Simulation summary

At the TASK on r²SCAN geometries level, rhombohedral (R3m) InGaZnO4 in which 1.56% of the O is replaced by S ([S] = 7.7×10²⁰ cm⁻³) (Ga and Zn separated into different layers, periodic neutral dopants, 1Ga+3Zn neighbor site, undoped r2SCAN lattice parameters, site sym. 3m, w/o SOC) (remark: not checked against measurements; another form is close in energy, and other methods may prefer it) shows a number of free carriers per dopant in the host's bands of 0.00.

At the TASK on r²SCAN+rVV10 geometries level, 2H-MoTe2 (P63/mmc) with Se on 1% of the Te sites (2.6×10²⁰ cm⁻³) (bulk layered crystal, periodic array of neutral dopants, at the undoped r2SCAN+rVV10 lattice, no spin-orbit coupling) (remark: not checked against measurements) shows a number of free carriers per dopant in the host's bands of 0.00.